{"formula": "tetragonal Pb₄SnSe₅(1 1 0) surface", "sg": "#139", "case": "12.1 Å slab", "xc": "DFT (LDA)", "E_vac − E_VBM [eV]": 4.53}
{"formula": "rhombohedral WSeTe", "sg": "#160", "case": "free-standing 2D crystal, N = 3 layers", "xc": "DFT (LDA)", "remark": "doubtful", "E_vac − E_VBM [eV]": 3.77}
{"formula": "Li2HOI", "sg": "Pnma", "case": "(001) surface, 6.6 Å film", "xc": "DFT-HSE06", "E_vac − E_VBM [eV]": 6.73}
{"formula": "Zn2SeTe", "sg": "R3m", "case": "(11-20) surface, 8.3 Å film", "xc": "HSE06@PBE", "E_vac − E_VBM [eV]": 5.94}
{"formula": "alpha-As₂Te₃(1 0 0) surface", "case": "13.9 Å slab", "xc": "DFT-PBE", "E_vac − E_VBM [eV]": 4.81}
{"formula": "trigonal InScN₂(11-20) surface", "sg": "#156", "case": "7.1 Å slab", "xc": "AM05", "E_vac − E_VBM [eV]": 4.39}
{"formula": "H4CdZnO4", "sg": "P2/m", "case": "sheet, 2 layers", "xc": "DFT (LDA)", "E_vac − E_VBM [eV]": 4.23}
{"formula": "w-InN(11-20) surface", "case": "5.3 Å slab", "xc": "DFT (LDA)", "E_vac − E_VBM [eV]": 5.48}
{"formula": "Sn2GeSi", "sg": "P3m1", "case": "(11-20) surface, 8.6 Å film, hydrogen-capped", "xc": "DFT-PBE", "E_vac − E_VBM [eV]": 4.59}
{"formula": "monoclinic In₃AlAs₄(0 1 0) surface", "sg": "#8", "case": "8.4 Å slab", "xc": "DFT (LDA)", "E_vac − E_VBM [eV]": 5.22}
{"formula": "MgSiAs2", "case": "(11-20) film, about 10 Å thick (on the ordered crystal's own axes)", "xc": "DFT-PBEsol", "E_vac − E_VBM [eV]": 4.73}
{"formula": "monoclinic ZrTiS₄(0 1 0) surface", "sg": "#11", "case": "5.5 Å slab", "xc": "DFT-PBE", "E_vac − E_VBM [eV]": 6.19}
{"formula": "rhombohedral Ga₂NAs(11-20) surface", "sg": "#160", "case": "7.1 Å slab", "xc": "DFT (LDA)", "E_vac − E_VBM [eV]": 5.01}
{"formula": "LiSbTe2", "sg": "R-3m", "case": "(11-20) surface, 4.3 Å film", "xc": "DFT-HSE06", "E_vac − E_VBM [eV]": 4.93}
{"formula": "M'-YTaO₄(0 1 0) surface", "sg": "#13", "case": "10.8 Å slab", "xc": "DFT-PBE", "E_vac − E_VBM [eV]": 7.47}
{"formula": "trirutile-type MgTa₂O₆(0 0 1) surface", "case": "9.2 Å slab", "xc": "DFT-PBEsol", "E_vac − E_VBM [eV]": 7.56}